Simulation summary

amorphous Si3N4 with 4.3 NH2 and 4.3 NH per nm², reaction [C7H5O2]* + Hf(NMe2)4 → NMe2* + [C7H5O2]Hf(NMe2)3 (Hf(NMe2)4 = tetrakis(dimethylamido)hafnium) at a full inhibitor layer of benzoic acid (bound by PhCOOH + NH2* → C7H5O2* + NH3; 4.3 per nm²), less one molecule per cell,, 1.16 nm² cell, gas at 10 Pa
functional: transition-state theory on HSE06-D3(BJ)//r²SCAN+rVV10
remark: not checked against measurements; from a constrained structure, not a true saddle; its edge-sharing tetrahedra may be unusually reactive; one patch of a glass that a learned potential made; the final products' energy is unknown; the slab has a lower form; with estimated vibrations
log₁₀ of the net reaction rate per surface site (s⁻¹) at 150 °C, side reactions ignored: -54.0
log₁₀ of the net reaction rate per surface site (s⁻¹) at 250 °C, side reactions ignored: -45.0
log₁₀ of the net reaction rate per surface site (s⁻¹) at 350 °C, side reactions ignored: -38.8

disordered RuO2 layer on Ru(0001), with 3.8 OH per nm² (a model of ruthenium's native oxide), reaction Hf(NMe2)4 → C8H23HfN4* + H* (by C-H scission; Hf(NMe2)4 = tetrakis(dimethylamido)hafnium) at a full inhibitor layer of butanethiol (bound by BuSH + OH* → C4H9S* + H2O; 3.8 per nm²), surface cell area 1.57 nm²
functional: r²SCAN+rVV10
remark: an unconfirmed saddle; its electronic state is in doubt; one patch of a glass that a learned potential made
Bader charge of the reacting Ru atom at the transition state: 1.04 e
Bader charge of the reacting O atom at the transition state: -1.01 e
Bader charge of the reacting C atom at the transition state: 0.24 e
Bader charge of the reacting H atom at the transition state: 0.41 e

amorphous HfO2 with 6.7 OH per nm² after the reaction O-H* + CoCp2 → O-Co(C5H5)* + CpH, H2 adsorbed, surface cell area 1.19 nm²
functional: transition-state theory on HSE06-D3(BJ)//r²SCAN+rVV10
remark: not checked against measurements; one patch of a glass that a learned potential made; the precursor's own reaction is doubtful; the reference surface relaxed to a lower form
Arrhenius activation energy for molecular desorption (250 °C): 0.00 eV
log10(k_des/s⁻¹) for molecular desorption at 150 °C: 12.5
log10(k_des/s⁻¹) for molecular desorption at 250 °C: 12.5
log10(k_des/s⁻¹) for molecular desorption at 350 °C: 12.5
log10(k_des/s⁻¹) for molecular desorption at 450 °C: 12.5

wurtzite-type CoO(0001) surface with a bridging OH coverage of 5.7 nm⁻² (model of the native oxide of Co), reaction C4H9O3P* + H* → C4H10 + O3P* at a full inhibitor layer of butylphosphonic acid (bound by BuPO3H2 → PC4H10O3* + H*; 2.8 per nm²), surface cell area 1.40 nm²
functional: transition-state theory on r²SCAN+rVV10
remark: this method missed its lab check on layers' densities and losses; a product that is written as adsorbed lies loose; other bonds change too; the loss may only thin the layer
log₁₀ of the net reaction rate per surface site (s⁻¹) at 150 °C, side reactions ignored: -18.9
log₁₀ of the net reaction rate per surface site (s⁻¹) at 250 °C, side reactions ignored: -12.7
log₁₀ of the net reaction rate per surface site (s⁻¹) at 350 °C, side reactions ignored: -8.4
log₁₀ of the net reaction rate per surface site (s⁻¹) at 450 °C, side reactions ignored: -5.3

clean (111) surface of copper, full inhibitor layer of CF3C2H4SH (bound by CF3C2H4SH → C3H4SF3* + ½ H2), supercell area 1.48 nm², surface density 6.1 molecules per nm²
functional: r²SCAN+rVV10
workfunction: 5.44 eV

clean NiAl(110), reaction MoO2Cl2 → MoO2Cl* + Cl* at a full inhibitor layer of aniline (bound by aniline → C6H6N* + ½ H2; 4.3 per nm²), surface cell area 0.92 nm², p = 10 Pa
functional: transition-state theory on rev-vdW-DF2//r²SCAN+rVV10
remark: not checked against measurements; from a constrained structure, not a true saddle; other bonds change too; the inhibitors move aside, over an unknown barrier; the product can fall back, so it assumes a further step that takes 1 s; the top may be a constrained point on the way into the layer; with estimated vibrations
log₁₀ of the net reaction rate per surface site (s⁻¹) at 250 °C, side reactions ignored: -15.3
log₁₀ of the net reaction rate per surface site (s⁻¹) at 400 °C, side reactions ignored: -14.9
log₁₀ of the net reaction rate per surface site (s⁻¹) at 550 °C, side reactions ignored: -14.7

clean C54-TiSi2(001) surface, reaction Hf(NMe2)4 → C8H23HfN4* + H* (by C-H scission; Hf(NMe2)4 = tetrakis(dimethylamido)hafnium) at a full inhibitor layer of trimethoxy(propyl)silane (bound by Si(nPr)(OMe)3 → SiC5H13O2* + CH3O*; 1.3 per nm²), surface cell area 1.57 nm², p = 10 Pa
functional: transition-state theory on rev-vdW-DF2//r²SCAN+rVV10
remark: not checked against measurements; an unconfirmed saddle; assumes that the H is carried off; the slab has a lower form; with estimated vibrations
log₁₀ of the net reaction rate per surface site (s⁻¹) at 150 °C, side reactions ignored: -9.6
log₁₀ of the net reaction rate per surface site (s⁻¹) at 250 °C, side reactions ignored: -9.2
log₁₀ of the net reaction rate per surface site (s⁻¹) at 350 °C, side reactions ignored: -8.9

clean (0001) surface of cobalt, reaction C4H7O* → C3H7* + CO* at a full inhibitor layer of butanal (bound by butanal → C4H7O* + ½ H2; 6.1 per nm²), surface cell area 1.47 nm²
functional: RPBE//r²SCAN+rVV10
remark: r2SCAN+rVV10 missed its lab check on layers' densities and losses
activation energy barrier: 1.23 eV

hydroxylated monoclinic ZrO2(-111), with 4.5 bridging OH per nm², carrying the product of Mo(PhEt)2 → Mo(PhEt)* + PhEt, reaction Mo(PhEt)* + H2 → Mo(H2)* + PhEt (with the co-reactant's H-H bond parted), surface cell area 1.33 nm²
functional: r²SCAN+rVV10
remark: the precursor's own reaction is doubtful; the saddle covers only an earlier part of the step
Bader charge of the reacting Mo atom at the transition state: 1.01 e

a-MoO3 surface (4.1 OH nm⁻²) representing the native oxide of molybdenum, reaction Ru(tmm)(CO)3 → Ru(tmm)(CO)2* + CO (Ru(tmm)(CO)3 = tricarbonyl(trimethylenemethane)ruthenium), surface cell area 1.46 nm², p = 10 Pa
functional: transition-state theory on rev-vdW-DF2//r²SCAN+rVV10
remark: this method missed its lab check on sticking probabilities; an approximate top, which may be no true saddle; its electronic state is in doubt; one patch of a glass that a learned potential made
log10 k_fwd (k_fwd in s⁻¹, adsorbed reactant) at 250 °C: -0.7

clean TiN(100), reaction RuO4 → RuO3* + O* at a full inhibitor layer of 1-hexyne (bound by BuCCH → C6H9* + ½ H2; 5.6 per nm²), surface cell area 1.78 nm²
functional: r²SCAN+rVV10
remark: not checked against measurements; a surface atom is drawn up, over an unknown barrier; the inhibitors move aside, over an unknown barrier; the top may be a constrained point on the way into the layer; the top of the way in, as none of the reaction's own was located
transition-state energy relative to the separated reactants: -0.66 eV
shift of the transition-state energy by the inhibitor, inhibited less uninhibited surface, each at its best site: 6.32 eV

(NH2 + H)/Si(100)-(2×1) (1 NH2 and 1 H per dimer, all NH2 on the same side of the row), reaction Si-H* + RuCp2 → Si-Ru(C5H5)* + CpH (RuCp2 = bis(cyclopentadienyl)ruthenium), surface cell area 1.18 nm², p = 10 Pa
functional: transition-state theory on optB88-vdW//r²SCAN+rVV10
remark: r2SCAN+rVV10 missed its lab check on sticking probabilities
log₁₀ of the net reaction rate per surface site (s⁻¹) at 150 °C, side reactions ignored: -15.3
log₁₀ of the net reaction rate per surface site (s⁻¹) at 250 °C, side reactions ignored: -12.1
log₁₀ of the net reaction rate per surface site (s⁻¹) at 350 °C, side reactions ignored: -10.0
log₁₀ of the net reaction rate per surface site (s⁻¹) at 450 °C, side reactions ignored: -8.4

clean (111) surface of platinum, reaction C4H10O3P* + H2O → BuPO3H2 + OH* at a full inhibitor layer of butylphosphonic acid (bound by BuPO3H2 → PC4H10O3* + ½ H2; 4.8 per nm²), surface cell area 1.67 nm², p = 10 Pa
functional: transition-state theory on rev-vdW-DF2//r²SCAN+rVV10
remark: r2SCAN+rVV10 missed its lab check on layers' densities and losses; a higher saddle may lie on the way
Arrhenius E_a of the reaction from the adsorbed state at 250 °C: 1.41 eV
log10 k_fwd (k_fwd in s⁻¹, adsorbed reactant) at 250 °C: -1.3
lg(k_rev/s⁻¹), T = 250 °C: 8.0
log10 of the reaction probability per surface collision at 250 °C: -16.9

amorphous WO3 slab with a surface OH density of 4.1 per nm², modeling the native oxide on tungsten, reaction [C2H5O]* + MoCl5 → Cl* + [C2H5O]MoCl4 at a full inhibitor layer of ethanol (bound by EtOH + OH* → C2H5O* + H2O; 3.4 per nm²), surface cell area 1.46 nm²
functional: rev-vdW-DF2//r²SCAN+rVV10
remark: not checked against measurements; one patch of a glass that a learned potential made
reaction energy between isolated reactants and isolated products: 0.05 eV

clean (110) surface of tungsten, reaction HfCl4 → HfCl3* + Cl* at a full inhibitor layer of benzoic acid (bound by PhCOOH → C7H5O2* + ½ H2; 2.0 per nm²), less one molecule per cell,, surface cell area 1.48 nm²
functional: rev-vdW-DF2//r²SCAN+rVV10
remark: not checked against measurements
transition-state energy relative to the separated reactants: -2.76 eV
ΔE‡ (from the adsorbed state): 0.38 eV
shift of the transition-state energy by the inhibitor, inhibited less uninhibited surface, each at its best site: -0.14 eV
reaction energy from the separated reactants to the adsorbed products: -2.79 eV

(101) face of α-cristobalite (SiO2) bearing 4.9 single silanol groups per square nanometer, reaction Ru(PhEt)(Et-chd) → Ru(PhEt)* + Et-chd (with further changes of bonds; Ru(PhEt)(Et-chd) = (1-ethyl-1,4-cyclohexadiene)(ethylbenzene)ruthenium), surface cell area 1.63 nm², p = 10 Pa
functional: transition-state theory on HSE06-D3(BJ)//r²SCAN+rVV10
remark: r2SCAN+rVV10 missed its lab check on sticking probabilities; a lower path may exist; other bonds change too; the saddle covers only part of the step; the saddle may be that of another motion; with estimated vibrations
Arrhenius E_a of the reaction from the adsorbed state at 250 °C: 2.00 eV
log10 k_fwd (k_fwd in s⁻¹, adsorbed reactant) at 250 °C: -6.6
lg(k_rev/s⁻¹), T = 250 °C: 6.5
log10 of the reaction probability per surface collision at 250 °C: -16.2

hexagonal La2O3(0001) surface with a hydroxyl density of 10.0 OH/nm², reaction HfCl4 → HfCl3* + Cl* at a full inhibitor layer of butanethiol (bound by BuSH + OH* → C4H9S* + H2O; 5.8 per nm²), less one molecule per cell,, surface cell area 1.20 nm²
functional: HSE06-D3(BJ)//r²SCAN+rVV10
remark: not checked against measurements; other bonds change too; the inhibitors move aside, over an unknown barrier; the slab has a lower form; the surface has many forms, and lower ones may exist
reaction energy from the separated reactants to the adsorbed products: -1.81 eV

clean (111) surface of rhodium, reaction MoCl5 → MoCl4* + Cl* at a full inhibitor layer of (dimethylamino)trimethylsilane (bound by SiMe3(NMe2) → SiC5H14N* + ½ H2; 2.0 per nm²), surface cell area 0.99 nm²
functional: r²SCAN+rVV10
remark: not checked against measurements; an unconfirmed saddle; r2SCAN+rVV10's magnetism here may be an artefact; the inhibitors move aside, over an unknown barrier
transition-state energy relative to the separated reactants: -3.72 eV
ΔE‡ (from the adsorbed state): 0.29 eV
shift of the transition-state energy by the inhibitor, inhibited less uninhibited surface, each at its best site: 1.21 eV

clean (0001) surface of ruthenium, reaction Ru(EtCp)2 → C14H17Ru* + H* (by C-H scission; Ru(EtCp)2 = bis(ethylcyclopentadienyl)ruthenium) at a full inhibitor layer of (tert-butyl)(dimethylamino)dimethylsilane (bound by SiMe2(tBu)(NMe2) → SiC8H20N* + ½ H2; 1.9 per nm²), less one molecule per cell,, surface cell area 1.57 nm², p = 10 Pa
functional: transition-state theory on rev-vdW-DF2//r²SCAN+rVV10
remark: not checked against measurements; an unconfirmed saddle; the inhibitors move aside, over an unknown barrier; with estimated vibrations
Arrhenius E_a of the reaction from the adsorbed state at 250 °C: 0.37 eV
log10 k_fwd (k_fwd in s⁻¹, adsorbed reactant) at 250 °C: 9.5
lg(k_rev/s⁻¹), T = 250 °C: 6.7
log10 of the reaction probability per surface collision at 250 °C: 0.0

CoSi2(111) (bare, Si-Co-Si termination), reaction MoCl5 → MoCl4* + Cl* at a full inhibitor layer of butanethiol (bound by BuSH → C4H9S* + H*; 3.6 per nm²), surface cell area 1.10 nm², p = 10 Pa
functional: transition-state theory on rev-vdW-DF2//r²SCAN+rVV10
remark: not checked against measurements; each molecule is taken to wait as the bound ion; from a constrained structure, not a true saddle; the adsorbed precursor is ionized, so this holds only at about one per cell; with estimated vibrations
Arrhenius E_a of the reaction from the adsorbed state at 400 °C: 0.35 eV
log10 k_fwd (k_fwd in s⁻¹, adsorbed reactant) at 400 °C: 8.6
log10(r_fwd / s⁻¹) per site at 400 °C, reverse reaction neglected: 4.1

clean (110) surface of molybdenum, reaction MoF6 → MoF4* + F* + F* at a full inhibitor layer of butanethiol (bound by BuSH → C4H9S* + ½ H2; 5.9 per nm²), less one molecule per cell,, surface cell area 1.54 nm², p = 10 Pa
functional: transition-state theory on optB88-vdW//r²SCAN+rVV10
remark: not checked against measurements; from a constrained structure, not a true saddle; the inhibitors move aside, over an unknown barrier; with estimated vibrations
lg(k_rev/s⁻¹), T = 400 °C: 6.1
log10 of the reaction probability per surface collision at 400 °C: 0.0

amorphous Si2N2O (1.7 NH2/nm², 3.4 OH/nm², 3.4 NH/nm²), reaction O-H* + Hf(MeCp)2Me(OMe) → O-Hf(MeCp)2Me* + MeOH (Hf(MeCp)2Me(OMe) = methoxo(methyl)bis(methylcyclopentadienyl)hafnium), surface cell area 1.18 nm², p = 10 Pa
functional: transition-state theory on ωB97M-V//r²SCAN+rVV10
remark: r2SCAN+rVV10 missed its lab check on sticking probabilities; its edge-sharing tetrahedra may be unusually reactive; one patch of a glass that a learned potential made; the slab has a lower form
Arrhenius E_a of the reaction from the adsorbed state at 250 °C: 0.63 eV
log10 k_fwd (k_fwd in s⁻¹, adsorbed reactant) at 250 °C: 5.1
lg(k_rev/s⁻¹), T = 250 °C: 11.6
log10 of the reaction probability per surface collision at 250 °C: -2.7

bare TaN(100), cubic phase, distorted, reaction hexyne → C6H10* (in which its C bonds to the surface's N; hexyne = 3-hexyne), surface cell area 1.54 nm²
functional: RPBE//r²SCAN+rVV10
remark: not checked against measurements; a structure isn't fully relaxed; its electronic state is in doubt; the ideal slab's distortion is peculiar to this cell
ΔE_r for forming the adsorbed products from the non-interacting reactants, with the surface annealed: -0.37 eV

a-InGaZnO4 slab with 6.9 surface OH per nm², reaction [C6H6N]* + Ru(tmm)(CO)3 → [C6H6N]Ru(tmm)(CO)2* + CO (Ru(tmm)(CO)3 = tricarbonyl(trimethylenemethane)ruthenium) at a full inhibitor layer of aniline (bound by aniline + OH* → C6H6N* + H2O; 4.3 per nm²), surface cell area 1.16 nm², p = 10 Pa
functional: transition-state theory on r²SCAN+rVV10
remark: not checked against measurements; from a constrained structure, not a true saddle; one patch of a glass that a learned potential made; the slab has a lower form; with estimated vibrations
log10(ν / s⁻¹) of the reaction out of the adsorbed state at 250 °C: 12.9
log10 k_fwd (k_fwd in s⁻¹, adsorbed reactant) at 250 °C: -25.4

Cu2O(100) with 5.6 bridging OH per nm² (a model of copper's native oxide), carrying the product of O-H* + Ru(EtCp)(NC4H4) → O-Ru(EtCp)* + pyrrole, reaction Ru(EtCp)* + H2 → RuH(EtCp)* + H* (with that H on an atom that held the fragment), surface cell area 1.43 nm²
functional: rev-vdW-DF2//r²SCAN+rVV10
remark: not checked against measurements; the precursor's own reaction is doubtful
reaction energy from the separated reactants to the adsorbed products: 0.58 eV

bare W-terminated (0001) surface of WC, reaction Mo(CO)6 → MoC4O4* + CO* + CO*, surface cell area 0.88 nm², p = 10 Pa
functional: transition-state theory on rev-vdW-DF2//r²SCAN+rVV10
remark: this method missed its lab check on sticking probabilities; a higher saddle may lie on the way; an upper limit; no saddle was found
log10 of the reaction probability per surface collision at 250 °C: 0.0